Q: What does r2SCAN on HSE06 geometries give for the vacancy-S pair (VHf–SO) in monoclinic hafnium dioxide (q = -1, S = 1/2, 3-fold coordinated O site with a mean Hf–O distance of 2.08 Å, approximate C1 symmetry) (remark: this charge is never the stable one)?
A: The integrated spin density summed over all Hf sites is 0.02 electrons, the integrated spin density summed over all O sites is 0.38 electrons and the integrated spin density summed over all S sites is 0.60 electrons.